Simulation summary

r2SCAN+rVV10 predicts that the reaction Ru(dmbd)(CO)2* + H2 → Ru(dmbd)(CO)(H2)* + CO on wurtzite CoO(0001) with 5.7 bridging OH per nm² (a model of cobalt's native oxide), carrying the product of Ru(dmbd)(CO)3 → Ru(dmbd)(CO)2* + CO (surface cell area 1.40 nm²) (remark: other bonds change too) has a newly formed Ru-H bond length in the product of 1.81 Å.
r2SCAN+rVV10 predicts that the reaction Ru(C6H6)(chd·H)* + H2 → RuH(C6H6)* + chd·H2 on amorphous HfO2 with 6.7 OH per nm², carrying the product of O-H* + Ru(C6H6)(chd) → O-Ru(C6H6)(chd·H)* (1.19 nm² cell) (remark: one patch of a glass that a learned potential made; other bonds change too) has a newly formed Ru-H bond length in the product of 1.61 Å.
r2SCAN+rVV10 predicts that the reaction Ru(EtCp)* + H2 → RuH* + EtCpH on TiN(111), with a full layer of O in the places of the next N, and H on one O in three, carrying the product of O-H* + Ru(EtCp)(NC4H4) → O-Ru(EtCp)* + pyrrole (surface cell area 0.93 nm²) (remark: the precursor's own reaction is doubtful) has a newly formed Ru-H bond length in the product of 1.60 Å.
r2SCAN+rVV10 gives the reaction Ru(C5H5)* + H2 → RuH* + CpH on β-Si3N4(0001) with 6.0 OH and 6.0 NH per nm², carrying the product of O-H* + RuCp2 → O-Ru(C5H5)* + CpH (surface cell area 1.50 nm²) (remark: the slab has a lower form) a newly formed Ru-H bond length in the product of 1.55 Å.
r2SCAN+rVV10 predicts that the reaction Ru(cymene)(chd·H)* + H2 → Ru(chd·H)(H2)* + cymene (with the co-reactant's H-H bond parted) on hydroxylated monoclinic ZrO2(-111), with 4.5 bridging OH per nm², carrying the product of O-H* + Ru(cymene)(chd) → O-Ru(cymene)(chd·H)* (surface cell area 1.33 nm²) has a newly formed Ru-H bond length in the product of 1.54 Å.